{"formula": "Sc5BTe4", "sg": "I4/m", "xc": "r2SCAN", "Sc 3d orbital occupancy per atom": 1.8, "occupied Sc 3d band centre relative to EF [eV]": -2.51, "B 2p orbital occupancy per atom": 2.8, "occupied B 2p band centre relative to EF [eV]": -1.57, "Te 5s orbital occupancy per atom": 1.7, "occupied Te 5s band centre relative to EF [eV]": -12.36}
{"formula": "trigonal Sr2Pd12Sb7", "sg": "P-3, #147", "xc": "r2SCAN", "Pd 4d orbital occupancy per atom": 9.4, "occupied Pd 4d band centre relative to EF [eV]": -3.18, "Sb 5s orbital occupancy per atom": 1.6, "occupied Sb 5s band centre relative to EF [eV]": -10.05, "Sb 5p orbital occupancy per atom": 3.5, "occupied Sb 5p band centre relative to EF [eV]": -3.77}
{"formula": "trigonal ordered MgIn1.75Al0.25", "sg": "P-3m1, #164", "xc": "r2SCAN", "In 5s orbital occupancy per atom": 1.4, "occupied In 5s band centre relative to EF [eV]": -5.08, "In 5p orbital occupancy per atom": 2.3, "occupied In 5p band centre relative to EF [eV]": -3.26, "Al 3p orbital occupancy per atom": 1.8, "occupied Al 3p band centre relative to EF [eV]": -4.02}
{"formula": "hexagonal Zr6Ti4Al3Sb3", "sg": "P-62m, #189", "xc": "r2SCAN", "Zr 4d orbital occupancy per atom": 3.2, "occupied Zr 4d band centre relative to EF [eV]": -1.74, "Ti 3d orbital occupancy per atom": 3.0, "occupied Ti 3d band centre relative to EF [eV]": -1.41, "Al 3p orbital occupancy per atom": 2.5, "occupied Al 3p band centre relative to EF [eV]": -2.13}
{"formula": "V2GaC MAX phase", "xc": "r2SCAN", "V 3d orbital occupancy per atom": 3.9, "occupied V 3d band centre relative to EF [eV]": -2.68, "Ga 4s orbital occupancy per atom": 1.2, "occupied Ga 4s band centre relative to EF [eV]": -6.63, "Ga 4p orbital occupancy per atom": 2.3, "occupied Ga 4p band centre relative to EF [eV]": -3.52}
{"formula": "trigonal SrAu2Te2", "sg": "P-3m1, #164", "xc": "r²SCAN+rVV10", "Au 5d orbital occupancy per atom": 9.7, "occupied Au 5d band centre relative to EF [eV]": -4.63, "Te 5s orbital occupancy per atom": 1.9, "occupied Te 5s band centre relative to EF [eV]": -11.96, "Te 5p orbital occupancy per atom": 4.8, "occupied Te 5p band centre relative to EF [eV]": -3.31}
{"formula": "cubic Co21B6Sb2", "sg": "Fm-3m, #225", "xc": "r2SCAN", "Sb 5p orbital occupancy per atom": 3.5, "occupied Sb 5p band centre relative to EF [eV]": -5.29}
{"formula": "hexagonal La3Mg3AuTl2", "sg": "P-62m, #189", "xc": "r2SCAN", "Tl 6s orbital occupancy per atom": 1.4, "occupied Tl 6s band centre relative to EF [eV]": -6.60, "Tl 6p orbital occupancy per atom": 2.7, "occupied Tl 6p band centre relative to EF [eV]": -1.17}
{"formula": "cubic Fe2RuGe", "sg": "F-43m, #216", "xc": "r2SCAN", "Fe 3d orbital occupancy per atom": 6.8, "occupied Fe 3d band centre relative to EF [eV]": -2.70, "Ru 4d orbital occupancy per atom": 7.6, "occupied Ru 4d band centre relative to EF [eV]": -2.90, "Ge 4s orbital occupancy per atom": 1.4, "occupied Ge 4s band centre relative to EF [eV]": -10.19}
{"formula": "tetragonal Ba2Ag4Sn3Sb", "sg": "P-4m2, #115", "xc": "r2SCAN", "Ba 5p orbital occupancy per atom": 6.0, "occupied Ba 5p band centre relative to EF [eV]": -13.70, "Ag 4d orbital occupancy per atom": 9.8, "occupied Ag 4d band centre relative to EF [eV]": -5.00, "Sn 5s orbital occupancy per atom": 1.7, "occupied Sn 5s band centre relative to EF [eV]": -7.18}
{"formula": "monoclinic La4RhAsTe2", "sg": "P2/m, #10", "xc": "r²SCAN+rVV10", "La 5d orbital occupancy per atom": 2.0, "La 4f orbital occupancy per atom": 0.2, "occupied La 4f band centre relative to EF [eV]": -2.22, "Rh 4d orbital occupancy per atom": 8.4, "occupied Rh 4d band centre relative to EF [eV]": -2.57, "As 4s orbital occupancy per atom": 1.5}
{"formula": "tetragonal Ta4Ir5Zn", "sg": "P4/mmm, #123", "xc": "r2SCAN", "Ta 5d orbital occupancy per atom": 3.9, "occupied Ta 5d band centre relative to EF [eV]": -3.07, "Ir 5d orbital occupancy per atom": 8.0, "occupied Ir 5d band centre relative to EF [eV]": -3.32, "Zn 3d orbital occupancy per atom": 10, "occupied Zn 3d band centre relative to EF [eV]": -7.14}
{"formula": "Pr5Ge3C", "sg": "P63/mcm", "xc": "r2SCAN", "Pr 5d orbital occupancy per atom": 2.0, "Ge 4s orbital occupancy per atom": 1.4, "occupied Ge 4s band centre relative to EF [eV]": -7.59, "Ge 4p orbital occupancy per atom": 3.1, "occupied Ge 4p band centre relative to EF [eV]": -1.34, "C 2p orbital occupancy per atom": 3.1}
{"formula": "KBe2ScF8", "sg": "C2/m", "xc": "r2SCAN", "K 3p orbital occupancy per atom": 6.0, "centroid of the occupied K 3p PDOS (E_VBM = 0) [eV]": -9.15, "Sc 3d orbital occupancy per atom": 1.0, "centroid of the occupied Sc 3d PDOS (E_VBM = 0) [eV]": -3.23, "F 2p orbital occupancy per atom": 5.6, "centroid of the occupied F 2p PDOS (E_VBM = 0) [eV]": -2.04}
{"formula": "MoPd12Zn3", "sg": "P4/mmm", "xc": "r2SCAN", "Mo 4d orbital occupancy per atom": 5.0, "occupied Mo 4d band centre relative to EF [eV]": -3.16, "Pd 4d orbital occupancy per atom": 9.3, "occupied Pd 4d band centre relative to EF [eV]": -2.80, "Zn 3d orbital occupancy per atom": 10, "occupied Zn 3d band centre relative to EF [eV]": -6.92}
{"formula": "orthorhombic Y2PdGe3", "sg": "Pmm2, #25", "xc": "r2SCAN", "Ge 4p orbital occupancy per atom": 3.0, "occupied Ge 4p band centre relative to EF [eV]": -3.38}